[PET-MAD-S 1.6+D3(BJ) (machine-learned potential)] InGa2AlSe4 (space group P3m1, #156): enthalpy of formation = -0.7 eV per atom
[Stillinger-Weber (force field)] CdZn4Se5 (space group I-4m2, #119), -3% uniaxial strain along [001]: total energy per atom referenced to zero strain = 4.250 meV/atom, uniaxial stress σ (positive in tension) = -1.883 GPa